DFT results

| crystal | system | theory | interlayer binding energy of the bilayer [J/m2] |
|---|---|---|---|
| Bi2Se2Te | sheet, two layers, parallel, Se over Bi | PBE+D3(BJ) | 0.342 |